{"formula": "Ti6TaNb2", "sg": "Ibam", "xc": "DFT (r2SCAN)", "interband imaginary permittivity ε″ at 3 eV": 21, "interband imaginary permittivity ε″ at 5 eV": 10}
{"formula": "Ti4Al3", "sg": "P6/mmm, no. 191", "xc": "DFT (r2SCAN)", "interband imaginary permittivity ε″ at 3 eV": 10, "interband imaginary permittivity ε″ at 5 eV": 9.9}
{"formula": "Sc2CuAu", "sg": "P4/mmm, no. 123", "xc": "DFT (r2SCAN)", "interband imaginary permittivity ε″ at 0.5 eV": 74, "interband imaginary permittivity ε″ at 0.75 eV": 26, "interband imaginary permittivity ε″ at 1 eV": 13, "interband imaginary permittivity ε″ at 1.25 eV": 7.5, "interband imaginary permittivity ε″ at 1.5 eV": 7.3, "interband imaginary permittivity ε″ at 2 eV": 6.4}
{"formula": "CoBe12", "sg": "I4/mmm, no. 139", "xc": "DFT (r2SCAN)", "interband imaginary permittivity ε″ at 0.5 eV": 18, "interband imaginary permittivity ε″ at 0.75 eV": 22, "interband imaginary permittivity ε″ at 1 eV": 31, "interband imaginary permittivity ε″ at 1.25 eV": 31, "interband imaginary permittivity ε″ at 1.5 eV": 25, "interband imaginary permittivity ε″ at 2 eV": 18}
{"formula": "Zr8C3Sb2N3", "sg": "P-3m1, no. 164", "xc": "DFT (r2SCAN)", "interband imaginary permittivity ε″ at 0.5 eV": 65, "interband imaginary permittivity ε″ at 0.75 eV": 53, "interband imaginary permittivity ε″ at 1 eV": 38, "interband imaginary permittivity ε″ at 1.25 eV": 37, "interband imaginary permittivity ε″ at 1.5 eV": 27, "interband imaginary permittivity ε″ at 2 eV": 17}
{"formula": "Sc2HfCu4Si4", "sg": "Immm, no. 71", "xc": "DFT (r2SCAN)", "interband imaginary permittivity ε″ at 3 eV": 18, "interband imaginary permittivity ε″ at 5 eV": 9.9}
{"formula": "Sc8SiTe4Se3", "sg": "R-3m, no. 166", "xc": "DFT (r2SCAN)", "interband imaginary permittivity ε″ at 0.5 eV": 32, "interband imaginary permittivity ε″ at 0.75 eV": 10, "interband imaginary permittivity ε″ at 1 eV": 7.6, "interband imaginary permittivity ε″ at 1.25 eV": 14, "interband imaginary permittivity ε″ at 1.5 eV": 11, "interband imaginary permittivity ε″ at 2 eV": 7.9}
{"formula": "Cu11Ga", "sg": "Cmmm, no. 65", "xc": "DFT (r2SCAN)", "interband imaginary permittivity ε″ at 3 eV": 6.6, "interband imaginary permittivity ε″ at 5 eV": 6.6}
{"formula": "Sr3PtAu", "sg": "Cmmm, no. 65", "xc": "DFT (r2SCAN)", "interband imaginary permittivity ε″ at 0.5 eV": 50, "interband imaginary permittivity ε″ at 0.75 eV": 32, "interband imaginary permittivity ε″ at 1 eV": 26, "interband imaginary permittivity ε″ at 1.25 eV": 20, "interband imaginary permittivity ε″ at 1.5 eV": 16, "interband imaginary permittivity ε″ at 2 eV": 9.7}
{"formula": "Pd12PtZn3", "sg": "P4/mmm, no. 123", "xc": "DFT (r2SCAN)", "interband imaginary permittivity ε″ at 0.5 eV": 93, "interband imaginary permittivity ε″ at 0.75 eV": 70, "interband imaginary permittivity ε″ at 1 eV": 51, "interband imaginary permittivity ε″ at 1.25 eV": 33, "interband imaginary permittivity ε″ at 1.5 eV": 25, "interband imaginary permittivity ε″ at 2 eV": 16}
{"formula": "Sr3Mg3Sn8", "sg": "Immm", "xc": "DFT (r2SCAN)", "interband imaginary permittivity ε″ at 0.5 eV": 83, "interband imaginary permittivity ε″ at 0.75 eV": 44, "interband imaginary permittivity ε″ at 1 eV": 34, "interband imaginary permittivity ε″ at 1.25 eV": 26, "interband imaginary permittivity ε″ at 1.5 eV": 19, "interband imaginary permittivity ε″ at 2 eV": 16}
{"formula": "La2ZnO2", "sg": "I4/mmm", "xc": "DFT (r2SCAN)", "interband imaginary permittivity ε″ at 0.5 eV": 17, "interband imaginary permittivity ε″ at 0.75 eV": 8.8, "interband imaginary permittivity ε″ at 1 eV": 5.4, "interband imaginary permittivity ε″ at 1.25 eV": 2.3, "interband imaginary permittivity ε″ at 1.5 eV": 2.1, "interband imaginary permittivity ε″ at 2 eV": 1.9}
{"formula": "Mg2Ga2Al3", "sg": "C2/m, no. 12", "xc": "DFT (r2SCAN)", "interband imaginary permittivity ε″ at 3 eV": 15, "interband imaginary permittivity ε″ at 5 eV": 2.5}
{"formula": "Mg3Pt5", "sg": "Cmmm", "xc": "DFT (r2SCAN)", "interband imaginary permittivity ε″ at 0.5 eV": 66, "interband imaginary permittivity ε″ at 0.75 eV": 62, "interband imaginary permittivity ε″ at 1 eV": 48, "interband imaginary permittivity ε″ at 1.25 eV": 32, "interband imaginary permittivity ε″ at 1.5 eV": 23, "interband imaginary permittivity ε″ at 2 eV": 20}
{"formula": "SrPd3Cu2", "sg": "P6/mmm", "xc": "DFT (r2SCAN)", "interband imaginary permittivity ε″ at 0.5 eV": 15, "interband imaginary permittivity ε″ at 0.75 eV": 9.7, "interband imaginary permittivity ε″ at 1 eV": 25, "interband imaginary permittivity ε″ at 1.25 eV": 36, "interband imaginary permittivity ε″ at 1.5 eV": 27, "interband imaginary permittivity ε″ at 2 eV": 21}
{"formula": "LaY5P6", "sg": "C2/m, no. 12", "xc": "DFT (r2SCAN)", "interband imaginary permittivity ε″ at 3 eV": 8.8, "interband imaginary permittivity ε″ at 5 eV": 9.1}